DFT results

At the BEEF-vdW level, Fe<sub>2</sub>S<sub>3</sub>N [Pm] shows a magnetic moment of 0.14 μB per atom.
According to DFT-PBEsol, NaCl-type NpP has a magnetic moment of 1.79 μB per atom.
At the vdW-DF2 level, K3CrO8 [I-42m] shows a magnetic moment of 0.08 μB per atom.
At the DFT (LDA) level, L12 Fe<sub>3</sub>Pt [Pm-3m] (+4.5% strain applied along the [110] axis) shows a magnetic moment of 2.11 μB per atom. In experiments on unstrained Fe3Pt (Cu3Au type, Pm-3m), the saturation moment per atom is 2.24 μB (0 K, ordered state).
According to TPSS, LiCu<sub>2</sub>F<sub>6</sub> [P321] has a magnetic moment of 0.33 μB per atom.
At the DFT (LDA) level, MnTe [R-3m] shows a magnetic moment of 0.00 μB per atom.
At the DFT (r2SCAN) level, LuVNO [P4/mmm] (biaxial ε<sub>∥</sub> = +3%, (001) plane) shows a magnetic moment of 0.00 μB per atom.
At the DFT (r2SCAN) level, Hf2Ti2Cr3N7 [R3m] (at 3 GPa) (remark: doubtful) shows a magnetic moment of 0.43 μB per atom.
According to vdW-DF2, CrSiO3 [Pmma, orthorhombic] (120° spin spiral) has a magnetic moment of 0.00 μB per atom.
According to BEEF-vdW, HfTiVSe6 [Cm] (+1.5% uniaxial strain along [010]) has a magnetic moment of 0.13 μB per atom.
At the DFT-PBEsol level, CdGd<sub>3</sub>O [R-3m] (-2% strain applied along the [0001] axis) shows a magnetic moment of 0.00 μB per atom.
At the hybrid DFT (HSE06) level, C<sub>14</sub>H<sub>24</sub>N<sub>2</sub>NiO<sub>15</sub>P<sub>4</sub> [C2/c] (biaxial ε<sub>∥</sub> = +1%, (001) plane) shows a magnetic moment of 0.03 μB per atom.
According to DFT-PBEsol, L21 MnCo<sub>2</sub>Al (biaxial ε<sub>∥</sub> = -0.8%, (110) plane) has a magnetic moment of 1.00 μB per atom. Experiment gives unstrained MnCo2Al (Fm-3m) a saturation moment per atom of 1.01 μB (bulk).
At the DFT (LDA) level, MnCu<sub>2</sub>Ga [F-43m] shows a magnetic moment of 0.75 μB per atom.
At the WC level, L12 Fe<sub>3</sub>Ga [Pm-3m] (-0.75% strain applied along the [111] axis) shows a magnetic moment of 1.66 μB per atom.
At the hybrid DFT (HSE06) level, Mn<sub>3</sub>Co<sub>2</sub>PtNi<sub>2</sub> [Fmm2] shows a magnetic moment of 0.00 μB per atom.